HISS predicts that C_i near the SiO2/Si3N4 interface (1.3 Å into the amorphous SiO2 from interface 2, bonded to 1 N + 1 O + 1 Si at charge +2, bonded to 1 O + 2 Si at charge -2, Fermi level at the VBM of amorphous Si3N4, against graphite) (remark: one site in one model; the defect moves or rebonds away from this site; not checked against measurements) has a ΔEf, charge state 0 of 2.75 eV.
HISS predicts that an O vacancy near the interface of amorphous Al2O3 on β-Ga2O3(-201) (3.7 Å into the amorphous Al2O3 from interface 1, at a site bonded to 3 Al, Fermi level at the VBM of β-Ga2O3, against O2 molecules) (remark: one site in one model; a lower structure may be missing; not checked against measurements) has a ΔEf, charge state +2 of -2.86 eV.
HSE predicts that interstitial H near the Al2O3–InAs(001) interface (In-terminated InAs) (7.1 Å into the InAs from interface 1, the upper cation-terminated (001) face of InAs against Al2O3, bonded to 1 As at charge +1, bonded to 1 In at charge -1, Fermi level at the VBM of InAs, against H2 molecules) (remark: one site in one model; not checked against measurements) has a ΔEf, charge state +1 of 0.46 eV and a ΔEf, charge state 0 of 1.80 eV.
RPBE//rev-vdW-DF2 gives CH3CH2CH2CH2* on Si-terminated HfSi(210) (cell axes b < c < a) (remark: the same calculation in rev-vdW-DF2 missed its lab check) an E_f (vs. CH4(g), H2(g)) of 3.57 eV.